Simulation summary

We ran PBE0-D3(BJ)//ωB97X-D3(BJ) on the gas-phase DEA reaction PdF2 + e⁻ → PdF + F⁻ (remark: not checked against measurements; a ground state's spin is unsure) and found that its 0 K thermochemical limit for the reaction is -0.15 eV.
We ran PBE0-D3(BJ)//ωB97X-D3(BJ) on MoF2Cl⁺ formation from gas-phase MoF2Cl2 (e⁻ + MoF2Cl2 → MoF2Cl⁺ + Cl + 2e⁻) (remark: not checked against measurements) and found that its 0 K thermochemical limit for the reaction is 12.60 eV.
When the gas-phase DEA reaction AsCl2Br + e⁻ → AsClBr + Cl⁻ is calculated with PBE0-D3(BJ)//ωB97X-D3(BJ) (remark: not checked against measurements), the 0 K thermochemical limit for the reaction is -0.39 eV.
We ran r2SCAN-D4//ωB97X-D3(BJ) on the gas-phase dissociative ionization e⁻ + YCl3(NCMe) → YCl2(NCMe)⁺ + Cl + 2 e⁻ (NCMe: acetonitrile) (remark: not checked against measurements) and found that its 0 K thermochemical limit for the reaction is 10.82 eV.
We ran r2SCAN-D4//ωB97X-D3(BJ) on the gas-phase dissociative electron attachment e⁻ + Me-amd → CH3NC(CH3)N + CH3⁻ (parent molecule: the neutral radical of the N,N'-dimethylacetamidinato ligand) (remark: not checked against measurements) and found that its 0 K thermochemical limit for the reaction is 3.03 eV.
When the gas-phase dissociative electron attachment e⁻ + GaMe2(vinyl) → GaMe(vinyl)⁻ + CH3 is calculated with r2SCAN-D4//ωB97X-D3(BJ) (remark: not checked against measurements), the 0 K thermochemical limit for the reaction is 1.97 eV.
When the gas-phase electron-impact dissociative ionization SnBr + e⁻ → Sn⁺ + Br + 2e⁻ is calculated with ωB97M-V//ωB97X-D3(BJ) (remark: not checked against measurements), the 0 K thermochemical limit for the reaction is 10.32 eV.
When the gas-phase dissociative electron attachment e⁻ + HfCl2(NEt2) → HfCl2⁻ + NEt2 is calculated with B2GP-PLYP-D3(BJ)//ωB97X-D3(BJ) (remark: not checked against measurements), the 0 K thermochemical limit for the reaction is 2.86 eV.
When the gas-phase dissociative ionization e⁻ + EtOH → OEt + H⁺ + 2 e⁻ (parent molecule: ethanol) is calculated with r2SCAN-D4//ωB97X-D3(BJ) (remark: a structure keeps a stray imaginary mode), the 0 K thermochemical limit for the reaction is 17.73 eV.
When the gas-phase dissociative electron attachment e⁻ + MoCp(allyl)(CO) → MoCp(allyl)⁻ + CO is calculated with PBE0-D3(BJ)//ωB97X-D3(BJ) (remark: not checked against measurements; a ground state's spin is unsure), the 0 K thermochemical limit for the reaction is 1.31 eV.
When OF⁺ formation from gas-phase HOF (e⁻ + HOF → OF⁺ + H + 2e⁻) is calculated with r2SCAN-D4//ωB97X-D3(BJ) (remark: not checked against measurements), the 0 K thermochemical limit for the reaction is 16.50 eV.
When the gas-phase dissociative ionization e⁻ + InCl2(OSiMe3) → InCl(OSiMe3) + Cl⁺ + 2 e⁻ is calculated with r2SCAN-D4//ωB97X-D3(BJ) (remark: not checked against measurements), the 0 K thermochemical limit for the reaction is 16.71 eV.